Computed values

Sn6Mn6Dy (No. 191) by DFT (r2SCAN) -> shear elastic modulus 50 GPa, Young's modulus E 119 GPa
Nb2Te2S (No. 11) by DFT (r2SCAN) -> shear elastic modulus 17 GPa, Young's modulus E 43 GPa
Mo15TaCa8O32 (No. 5) by r²SCAN+U -> shear elastic modulus 40 GPa, Young's modulus E 107 GPa
InCa (No. 139) by DFT (r2SCAN) -> shear elastic modulus 24 GPa, Young's modulus E 60 GPa
TlPb15Se16 (Im-3m) by r²SCAN+rVV10 -> shear elastic modulus 26 GPa, Young's modulus E 68 GPa
Bi3Pd2Ca3 (No. 63) by r²SCAN+rVV10 -> shear elastic modulus 27 GPa, Young's modulus E 70 GPa
Ta2MgBa3O9 (No. 194) by DFT (r2SCAN) -> shear elastic modulus 62 GPa, Young's modulus E 158 GPa
Mo3Ta2 (No. 139) by DFT (r2SCAN) -> shear elastic modulus 100 GPa, Young's modulus E 265 GPa
Bi2AgY (No. 129) by r²SCAN+rVV10 -> shear elastic modulus 26 GPa, Young's modulus E 68 GPa
HfTeSe4 (No. 36) by r²SCAN+D4 -> shear elastic modulus 14 GPa, Young's modulus E 35 GPa
Ca2CoSi2O7 (P-421m) by DFT (r2SCAN) -> shear elastic modulus 33 GPa, Young's modulus E 89 GPa
CdSr4O5 (No. 166) by DFT (r2SCAN) -> shear elastic modulus 50 GPa, Young's modulus E 129 GPa
CuPd5Mn2 (No. 139) by DFT (r2SCAN) -> shear elastic modulus 61 GPa, Young's modulus E 163 GPa
TiCaO3 (No. 161) by DFT (r2SCAN) -> shear elastic modulus 79 GPa, Young's modulus E 201 GPa [measured: TiCaO3 (perovskite, Pnma): shear modulus = 104 GPa (isotropic aggregate value)]
PbSrSiO4 (No. 19) by DFT (r2SCAN) -> shear elastic modulus 45 GPa, Young's modulus E 111 GPa
orthorhombic BaSi2 (No. 62) by DFT (r2SCAN) -> shear elastic modulus 21 GPa, Young's modulus E 51 GPa
SrP3 (C2/m) by DFT (r2SCAN) -> shear elastic modulus 30 GPa, Young's modulus E 74 GPa
ordered AgCd0.5Zn0.5 (No. 123) by r²SCAN+rVV10 -> shear elastic modulus 32 GPa, Young's modulus E 88 GPa
Sc7Pd2Te2 (Imm2) by DFT (r2SCAN) -> shear elastic modulus 34 GPa, Young's modulus E 89 GPa
PdRuZr4 (No. 123) by DFT (r2SCAN) -> shear elastic modulus 56 GPa, Young's modulus E 149 GPa
Ta4NaO8 (No. 8) by DFT (r2SCAN) -> shear elastic modulus 109 GPa, Young's modulus E 272 GPa
GaAgGeSe4 (No. 82) by r²SCAN+rVV10 -> shear elastic modulus 20 GPa, Young's modulus E 50 GPa
Al5CuZr2 (No. 123) by DFT (r2SCAN) -> shear elastic modulus 85 GPa, Young's modulus E 204 GPa
monoclinic Nb6C5 (C2/m) by DFT (PBEsol) -> shear elastic modulus 174 GPa, Young's modulus E 427 GPa